DFT results

MgCa<sub>2</sub>Ba in P4/mmm, No. 123 by MACE-MPA-0 (machine-learned potential) -> c<sub>44</sub> 13.36 GPa, isotropic Poisson ratio (VRH) 0.255, v<sub>L</sub> (polycrystal) 3.543 km/s, shear sound speed (polycrystalline) 2.032 km/s, elastic-constant Debye temperature T<sub>D</sub> 194.3 K
ScSbSe in I4/mmm, No. 139 by PET-OMat-S (machine-learned potential) -> c<sub>44</sub> 19.32 GPa, isotropic Poisson ratio (VRH) 0.297, v<sub>L</sub> (polycrystal) 4.407 km/s, shear sound speed (polycrystalline) 2.370 km/s, elastic-constant Debye temperature T<sub>D</sub> 275.0 K